According to r²SCAN+rVV10, InTe (P$\bar{6}$m2) has a mean Bader basin volume (In) of 27.6 Å³ and a mean Bader basin volume (Te) of 43.9 Å³.

At the r²SCAN level, MgRu4Si3 (P4/mmm) shows a mean Bader basin volume (Mg) of 4.5 Å³, a mean Bader basin volume (Ru) of 16.5 Å³ and a mean Bader basin volume (Si) of 10.3 Å³.

According to r²SCAN+rVV10, BaGa2Sb2 (R-3m) has a mean Bader basin volume (Ba) of 29.1 Å³, a mean Bader basin volume (Ga) of 21.8 Å³ and a mean Bader basin volume (Sb) of 40.5 Å³.

According to r²SCAN, Fe$_6$IrPt (P4/mmm) has a mean Bader basin volume (Fe) of 11.0 Å³, a mean Bader basin volume (Ir) of 18.4 Å³ and a mean Bader basin volume (Pt) of 18.6 Å³.

According to r²SCAN, Ti2Rh3Sn (P-3m1) has a mean Bader basin volume (Ti) of 9.5 Å³, a mean Bader basin volume (Rh) of 18.9 Å³ and a mean Bader basin volume (Sn) of 17.6 Å³.

According to r²SCAN, Ti$_2$Au$_3$ (P4/nmm) has a mean Bader basin volume (Ti) of 11.2 Å³ and a mean Bader basin volume (Au) of 20.6 Å³.

According to r²SCAN, Rh$_2$PtSb (P4/mmm) has a mean Bader basin volume (Rh) of 14.9 Å³, a mean Bader basin volume (Pt) of 17.2 Å³ and a mean Bader basin volume (Sb) of 15.1 Å³.

According to r²SCAN, V$_2$Mo$_4$Al$_3$C$_3$ (C2/c) has a mean Bader basin volume (V) of 10.0 Å³, a mean Bader basin volume (Mo) of 15.9 Å³, a mean Bader basin volume (Al) of 13.7 Å³ and a mean Bader basin volume (C) of 9.4 Å³.

At the r²SCAN level, CoRh$_6$Zn (C2/m) shows a mean Bader basin volume (Co) of 10.2 Å³, a mean Bader basin volume (Rh) of 14.5 Å³ and a mean Bader basin volume (Zn) of 10.3 Å³.

According to r²SCAN, HfRh$_2$Si$_2$ (I4/mmm) has a mean Bader basin volume (Hf) of 14.1 Å³, a mean Bader basin volume (Rh) of 17.7 Å³ and a mean Bader basin volume (Si) of 12.8 Å³.

At the r²SCAN level, Cu$_3$AsSeS$_3$ (Cm) shows a mean Bader basin volume (Cu) of 13.7 Å³, a mean Bader basin volume (As) of 16.8 Å³, a mean Bader basin volume (Se) of 25.8 Å³ and a mean Bader basin volume (S) of 22.5 Å³.

At the r²SCAN level, Ac$_2$ZrP$_2$N$_6$ (R$\bar{3}$m) shows a mean Bader basin volume (Ac) of 22.3 Å³, a mean Bader basin volume (Zr) of 10.1 Å³, a mean Bader basin volume (P) of 5.3 Å³ and a mean Bader basin volume (N) of 15.0 Å³.

At the r²SCAN level, BaCO$_3$ (C2/m) shows a mean Bader basin volume (Ba) of 24.9 Å³, a mean Bader basin volume (C) of 3.5 Å³ and a mean Bader basin volume (O) of 16.3 Å³.

According to r²SCAN, CePaS$_4$ (I4$_1$/amd) has a mean Bader basin volume (Ce) of 19.3 Å³, a mean Bader basin volume (Pa) of 18.7 Å³ and a mean Bader basin volume (S) of 26.0 Å³.

At the r²SCAN level, Ag2Zn9Al (P4/mmm) shows a mean Bader basin volume (Ag) of 17.8 Å³, a mean Bader basin volume (Zn) of 14.5 Å³ and a mean Bader basin volume (Al) of 12.0 Å³.

At the r²SCAN+U level, UPu$_2$F$_8$ (C2/m) shows a mean Bader basin volume (U) of 19.6 Å³, a mean Bader basin volume (Pu) of 20.3 Å³ and a mean Bader basin volume (F) of 15.7 Å³.

According to r²SCAN+rVV10, C4H12BN (P-1) has a mean Bader basin volume (C) of 8.6 Å³, a mean Bader basin volume (H) of 6.7 Å³, a mean Bader basin volume (B) of 2.7 Å³ and a mean Bader basin volume (N) of 11.4 Å³.

At the r²SCAN level, Sr$_2$RuO$_5$ (Pnma) shows a mean Bader basin volume (Sr) of 16.0 Å³, a mean Bader basin volume (Ru) of 9.2 Å³ and a mean Bader basin volume (O) of 13.0 Å³.

According to r²SCAN+rVV10, Pd$_2$CrTe$_6$ (C2/m) has a mean Bader basin volume (Pd) of 17.6 Å³, a mean Bader basin volume (Cr) of 12.0 Å³ and a mean Bader basin volume (Te) of 32.4 Å³.

According to r²SCAN, CoRh$_5$Ir$_2$ (I4/mmm) has a mean Bader basin volume (Co) of 10.3 Å³, a mean Bader basin volume (Rh) of 13.8 Å³ and a mean Bader basin volume (Ir) of 14.7 Å³.

At the r²SCAN level, Zn$_3$Sn (P$\bar{1}$) shows a mean Bader basin volume (Zn) of 16.6 Å³ and a mean Bader basin volume (Sn) of 27.4 Å³.

At the r²SCAN level, Y4SnGeN (Cmcm) shows a mean Bader basin volume (Y) of 16.9 Å³, a mean Bader basin volume (Sn) of 44.5 Å³, a mean Bader basin volume (Ge) of 40.5 Å³ and a mean Bader basin volume (N) of 15.2 Å³.

According to r²SCAN+rVV10, SrPd$_2$Bi$_3$ (C2/m) has a mean Bader basin volume (Sr) of 19.6 Å³, a mean Bader basin volume (Pd) of 23.6 Å³ and a mean Bader basin volume (Bi) of 30.0 Å³.

According to r²SCAN, Sc$_6$GaSe$_3$S$_2$ (C2/m) has a mean Bader basin volume (Sc) of 11.4 Å³, a mean Bader basin volume (Ga) of 28.9 Å³, a mean Bader basin volume (Se) of 29.1 Å³ and a mean Bader basin volume (S) of 25.6 Å³.